Calculated properties

formula & space group & case & method & remark & result \\
\hline
SSe$_7$TaW$_3$ & Cm, #8 & V$_\text{W}^{0}$ defect (next to 2 S and 4 Se), cell size N$_{atoms}$ = 24 & rev-vdW-DF2 & doubtful: the average over energy may be far from the value at the Fermi level itself, and can even change the other way & electronic density of states near the Fermi level (within about 0.4 eV) 0.423 states/eV per atom \\
NbW5Mo2 & C2/m & neutral Nb-on-W antisite (next to 2 Nb and 6 W), 24-atom cell & DFT (PBEsol) & - & electronic density of states near the Fermi level (within about 0.4 eV) 0.469 states/eV per atom \\
RuCo6Cu5 & Pm & neutral Cu vacancy (next to 4 Co and 8 Cu), 48-atom cell & DFT (PBEsol) & - & electronic density of states near the Fermi level (within about 0.4 eV) 1.022 states/eV per atom; DOS spin polarization near E$_F$ -46.84 %; net magnetic moment of the simulation cell (spin only) 38.91 Bohr magnetons; maximum atom-resolved spin moment 1.706 Bohr magnetons \\
C15 TaV$_2$ & - & Hf$_\text{V}$ defect, sublattice concentration 1/16 & HSE06 hybrid DFT & - & electronic density of states near the Fermi level (within about 0.4 eV) 0.846 states/eV per atom \\
Hf$_2$MoPtSi$_2$ & Pmc2$_1$, #26 & Ga$_\text{Si}$ defect (site 1 of 2), sublattice concentration 1/8 & DFT (PBEsol) & - & electronic density of states near the Fermi level (within about 0.4 eV) 0.649 states/eV per atom \\
PtZn$_3$ & Pm$\bar{3}$m, #221 & Zn$_\text{Pt}^{0}$ defect, cell size N$_{atoms}$ = 32 & HSE06 hybrid DFT & - & electronic density of states near the Fermi level (within about 0.4 eV) 0.251 states/eV per atom \\
Ca$_2$IrMg$_3$ & P6$_3$/mmc, #194 & Na$_\text{Ca}$ defect, sublattice concentration 1/12 & vdW-DF & - & electronic density of states near the Fermi level (within about 0.4 eV) 0.559 states/eV per atom \\
Cu$_3$O$_5$Sr$_2$ & Cmmm, #65 & - & DFT-LDA & - & electronic density of states near the Fermi level (within about 0.4 eV) 0.294 states/eV per atom \\